Formula  Space group  Functional  Bulk modulus [GPa]
K2Sn3O7  Pnma  r2SCAN meta-GGA  96
Mn3CoSi4  R3, No. 146  r2SCAN meta-GGA  187